Within DFT-r2SCAN, the gallium vacancy in the phosphorus core of the 30° Shockley partial in Ga1 P1 [F4̄3m, cubic] (Burgers vector 1/6⟨112⟩, line along ⟨110⟩, glide plane (111), core structure: glide set, with its core atoms paired along the line, one defect per 15.4 Å of line) (remark: not checked against measurements; a neighbour fills the vacancy at the core or in the bulk) is found to have a +3/+1 charge-state transition energy in the bulk crystal, away from the dislocation, referenced to the bulk valence band edge of 0.11 eV, a +1/-2 charge-state transition energy in the bulk crystal, away from the dislocation, referenced to the bulk valence band edge of 0.65 eV and a -2/-3 charge-state transition energy in the bulk crystal, away from the dislocation, referenced to the bulk valence band edge of 0.90 eV.
Within LDA + Kubo-Greenwood on PBEsol geometries, titanium atoms randomly occupying silicon lattice sites in Si1 Ti1 [Pnma, orthorhombic] (6.2 per 100 lattice sites, or 12% of the Si sites, begun with parallel moments, atoms at rest, averaged over directions) (remark: may be somewhat high, as the method gives the perfect crystal a resistivity too; the host has few or slow carriers, so it may be off severalfold; relaxed without spin) is found to have a spin-up residual resistivity (spin parallel to the initial moments) of 340 μΩ-cm and a residual resistivity ρ_↓ of the spin channel antiparallel to the initial magnetic moments of 340 μΩ-cm.
The reaction Zr(HCOO)3* + F* + HCOOH(g) → Zr(HCOO)4* + HF(g) at a top Zr atom (originally bonded to 6 F; already out on the surface, 6.4 Å from its lattice site) on fluorinated monoclinic ZrO2(-111), with 18.0 F per nm² (in a rebuilt form of the surface, 1.33 nm² cell) was studied in RPBE//r²SCAN+rVV10 (remark: not checked against measurements; includes a rearrangement of the surface; the last uptake includes an O atom's return to its site; the surface has many rebuilt forms, and lower ones may exist; the surface is metastable, as it has a lower form), where its ΔE of ligand uptake equals -0.26 eV.
the clean rutile SnO₂(110) surface with 9.3 H nm⁻² adsorbed (1.29 nm² cell) was studied in HSE06//r²SCAN+rVV10 (remark: a rebuilt layer, which a real surface needn't reach; sensitive to the slab's thickness), where its ΔE_vac vs. the unmodified surface (referenced to the potential deep in the slab) equals -2.53 eV.